## thallium bismuth telluride (TlBiTe2) [R-3m, no. 166]
OFR2 results
formation energy: -0.3 eV/atom

## cobalt metatitanate (CoTiO3) [R-3, no. 148]
PBE+U results
formation energy: -2.5 eV/atom
measured: formation enthalpy -1207 kJ/mol (298 K)

## vacancy-ordered double perovskite rubidium hexabromostannate
AM05 results
formation energy: -1.2 eV/atom

## corundum-type vanadium trioxide
rev-vdW-DF2 results
formation energy: -2.5 eV/atom
measured: formation enthalpy -290 kcal/mol (298 K)